Simulation summary

Within PBEsol, LiCu2BiS4 in I-42m (-1.5% biaxial strain in the (001) plane) is found to have a cell volume per atom of 20.1 Å^3/atom.
monoclinic Ta5Pt in C2/m, monoclinic (+0.75% biaxial strain in the (100) plane) was studied in HSE06, where its cell volume per atom equals 17.6 Å^3/atom.
Within HLE16, BaCaZr2O6 in Imm2 is found to have a computed minimum direct energy gap of 4.000 eV.
tetragonal MgHfN2 in I41/amd, tetragonal was studied in LDA, where its E_form equals -1.85 eV/atom.
Within PBEsol, orthorhombic Rb2PdS2 in Immm, orthorhombic (+1% uniaxial strain along [100]) (remark: without LO-TO splitting) is found to have a highest phonon wavenumber at q = 0 (without LO–TO splitting) of 317 cm⁻¹.
Within HSE06@PBE, tetragonal AlAsO4 (aluminium arsenate) in I-4, tetragonal is found to have a computed minimum direct energy gap of 6.553 eV.
monoclinic Na2CdGeSeS3 in Cm, monoclinic was studied in r2SCAN, where its average electronic part of the relative permittivity equals 5.131 and its directionally averaged long-wavelength refractive index equals 2.265.
Within r2SCAN, BaIrH6 in R-3m is found to have a crystallographic density D_x of 5.760 g/cm3, an average nearest-neighbour interatomic distance of 1.794 Å, an a-axis lattice constant of 6.947 Å, a c of 6.944 Å and an average distance from the H site to its first coordination shell of 1.666 Å.
Within HSE06, tetragonal CaIrSn in P4/nmm, tetragonal (+1.5% biaxial strain in the (001) plane) is found to have a cell volume per atom of 23.5 Å^3/atom.
tetragonal GeSiC2 in P-4m2, tetragonal (+2% biaxial strain in the (001) plane) was studied in MACE-MPA-0 (machine-learned potential), where its total energy per atom referenced to zero strain equals 9.001 meV atom⁻¹ and its average in-plane stress (σ_xx + σ_yy)/2 (tensile > 0) equals 6.137 GPa.
Within MS-PBEl, tetragonal SrZn2Al2 in I4/mmm, tetragonal is found to have an electronic DOS in a window of about ±0.2 eV centered on the Fermi energy of 0.354 states/eV per atom.
VMoSi3Ge in Cm was studied in PBEsol+DMFT, where its computed VBM–CBM gap equals 0.00 eV.
Within r2SCAN, trigonal TaNb2TiN4 in P3m1, trigonal (on the lattice of TaNb2VN4) is found to have an electron-phonon resistivity at 300 K of 47.3 uOhm cm.
NbWB in Cmcm was studied in PET-MAD-S 1.6 (machine-learned potential) (remark: without LO-TO splitting), where its highest phonon wavenumber at q = 0 (without LO–TO splitting) equals 592 cm⁻¹.
Within PET-OMAD-S (machine-learned potential), orthorhombic Ga3AlPAs3 in Pmm2, orthorhombic (-1.5% biaxial strain in the (001) plane) is found to have a cell volume per atom of 21.8 Å^3/atom.
Within PET-OMat-S (machine-learned potential), titanite-type CaGe2O5 in C2/c, monoclinic (-3% uniaxial strain along [010]) is found to have a total energy per atom referenced to zero strain of 7.846 meV atom⁻¹ and a longitudinal stress in uniaxial tension (+) or compression (−) of -7.051 GPa.
Ga2AlAs3 in P-3m1 was studied in HSE06, where its computed VBM–CBM gap equals 0.00 eV.
Within vdW-DF-C09, orthorhombic MgMn2Se2Te in Imm2, orthorhombic (remark: not the ground state) is found to have a m_e* of 4.85 m0.
Within HSE06, cubic Nb6MoSn in Pm-3, cubic is found to have a v_L (polycrystal) of 5.783 km s⁻¹, a v_t (polycrystal) of 2.982 km s⁻¹ and a Debye characteristic temperature from elastic data of 380.2 K.
cubic Sr2HfAlO6 in Fm-3m, cubic was studied in r2SCAN, where its electronic DOS in a window of about ±0.2 eV centered on the Fermi energy equals 0.480 states/eV per atom.
Within LDA, cubic Y2CuIn in Fm-3m, cubic is found to have an elastic constant C44 of 38.77 GPa, a ν (Hill average) of 0.329, a v_L (polycrystal) of 4.200 km s⁻¹, a v_t (polycrystal) of 2.120 km s⁻¹ and a Debye characteristic temperature from elastic data of 251.2 K.
Y2RhGe in Amm2 was studied in r²SCAN-L, where its electronic DOS in a window of about ±0.2 eV centered on the Fermi energy equals 0.710 states/eV per atom and its average band velocity magnitude at E_F equals 3.120 10⁵ m/s.
Within r2SCAN, rhombohedral In2GaAl2Sb5 in R3m, rhombohedral (at 0.5 GPa) is found to have a volumetric change of -0.976 %.
Within PET-OMat-S (machine-learned potential), wurtzite beryllium sulphide is found to have a lattice thermal conductivity at 300 K, averaged over x, y and z of 121.1 W/mK, an in-plane (⊥ c) lattice thermal conductivity at 300 K of 123.7 W/mK, a κ_ph ∥ c at 300 K of 116.0 W/mK and an average κ_L at 300 K (isotopically pure) of 129.4 W/mK.
Within r2SCAN, Al4N3P in P3m1 (at 12 GPa) (remark: without LO-TO splitting) is found to have a highest phonon wavenumber at q = 0 (without LO–TO splitting) of 831 cm⁻¹.
tetragonal BeAg2SnTe4 in I-42m, tetragonal was studied in r2SCAN, where its cell volume per atom equals 30.3 Å^3/atom.
Within r2SCAN, trigonal Mg4HgZnO6 in P-3m1, trigonal is found to have a cell volume per atom of 10.2 Å^3/atom.
Within TASK, tetragonal Sr2GaO3H in I4mm, tetragonal is found to have a m_e* of 0.48 m0.
Within LDA, tetradymite Bi2Te2S (-3% uniaxial strain along [11-20], other dimensions held) is found to have a lowest q = 0 optical phonon frequency ν_opt (minus sign if imaginary) of 43.42 cm⁻¹.
Within GAM, cubic IrPdCuAl in F-43m, cubic (+1% uniaxial strain along [110]) is found to have an electronic DOS in a window of about ±0.2 eV centered on the Fermi energy of 0.381 states/eV per atom, an average band velocity magnitude at E_F of 5.309 10⁵ m/s, a total energy per atom referenced to zero strain of 0.944 meV atom⁻¹ and a longitudinal stress in uniaxial tension (+) or compression (−) of 2.387 GPa.
monoclinic CsNa2TlCl4 in P2/m, monoclinic was studied in r2SCAN, where its computed minimum direct energy gap equals 4.134 eV.
Within SCAN+rVV10, monoclinic TlAuI2 in C2/m, monoclinic (+1% uniaxial strain along [001], other dimensions held) is found to have a total energy per atom referenced to zero strain of 0.242 meV atom⁻¹ and a longitudinal stress in uniaxial tension (+) or compression (−) of 0.213 GPa.